With DFT-r2SCAN, we obtain for SrGdSiN$_3$ [Cmce] a theoretical density of 6.25 g/cm^3, an energy above the convex hull of competing phases of -20 meV per atom and a cohesive energy (E$_{coh}$) of 5.68 eV per atom.